Simulation summary

tetragonal Sr2Pt3ZnAs4 (P-4m2, no. 115) by r2SCAN meta-GGA -> interband imaginary permittivity ε″ at 3 eV 9.3, interband imaginary permittivity ε″ at 5 eV 8.4
SmScGe (I4/mmm) by r2SCAN meta-GGA -> interband imaginary permittivity ε″ at 0.5 eV 20, interband imaginary permittivity ε″ at 0.75 eV 16, interband imaginary permittivity ε″ at 1 eV 15, interband imaginary permittivity ε″ at 1.25 eV 15, interband imaginary permittivity ε″ at 1.5 eV 17, interband imaginary permittivity ε″ at 2 eV 20
rhombohedral NiPd2Au (R-3m, no. 166) by r2SCAN meta-GGA -> interband imaginary permittivity ε″ at 3 eV 11, interband imaginary permittivity ε″ at 5 eV 4.7
hexagonal CaPdIn (P-62m, no. 189) by r2SCAN meta-GGA -> interband imaginary permittivity ε″ at 0.5 eV 76, interband imaginary permittivity ε″ at 0.75 eV 45, interband imaginary permittivity ε″ at 1 eV 33, interband imaginary permittivity ε″ at 1.25 eV 27, interband imaginary permittivity ε″ at 1.5 eV 19, interband imaginary permittivity ε″ at 2 eV 9.9
TiNbPtAl (Pmmm) by r2SCAN meta-GGA -> interband imaginary permittivity ε″ at 0.5 eV 75, interband imaginary permittivity ε″ at 0.75 eV 55, interband imaginary permittivity ε″ at 1 eV 44, interband imaginary permittivity ε″ at 1.25 eV 33, interband imaginary permittivity ε″ at 1.5 eV 22, interband imaginary permittivity ε″ at 2 eV 15
BaRhBN (P4/nmm) by r2SCAN meta-GGA -> interband imaginary permittivity ε″ at 0.5 eV 6.1, interband imaginary permittivity ε″ at 0.75 eV 12, interband imaginary permittivity ε″ at 1 eV 8.1, interband imaginary permittivity ε″ at 1.25 eV 5.3, interband imaginary permittivity ε″ at 1.5 eV 7.0, interband imaginary permittivity ε″ at 2 eV 7.3
monoclinic CaAg3Au2 (C2/m, no. 12) by r2SCAN meta-GGA -> interband imaginary permittivity ε″ at 0.5 eV 84, interband imaginary permittivity ε″ at 0.75 eV 62, interband imaginary permittivity ε″ at 1 eV 40, interband imaginary permittivity ε″ at 1.25 eV 25, interband imaginary permittivity ε″ at 1.5 eV 19, interband imaginary permittivity ε″ at 2 eV 9.5
monoclinic Ca2AlSn (P2_1/m, no. 11) by r2SCAN meta-GGA -> interband imaginary permittivity ε″ at 0.5 eV 3.9, interband imaginary permittivity ε″ at 0.75 eV 5.1, interband imaginary permittivity ε″ at 1 eV 9.5, interband imaginary permittivity ε″ at 1.25 eV 13, interband imaginary permittivity ε″ at 1.5 eV 17, interband imaginary permittivity ε″ at 2 eV 16